Computed values

Compound	Case	Theory	Remark	Result
the reaction HCOOH* → HCOO* + H* on Ir(111) precovered with 1.9 (Cp) per nm²	1.61 nm² cell	harmonic transition-state theory on RPBE//rev-vdW-DF2	the layer has a lower arrangement that the search missed	common logarithm of the rate constant of the back reaction in s⁻¹ per site, at 300 °C and unit coverages 8.5
the reaction H2* → 2 H* on Ru(0001) precovered with 2.9 PF3 per nm²	1.02 nm² cell	harmonic transition-state theory on r2SCAN+rVV10//rev-vdW-DF2	the same calculation in rev-vdW-DF2 missed its lab check on clean surfaces' barriers	common logarithm of the rate constant of the back reaction in s⁻¹ per site, at 300 °C and unit coverages 8.1; log10 of the reactive sticking coefficient at 300 °C, neglecting site blocking by the layer 0.0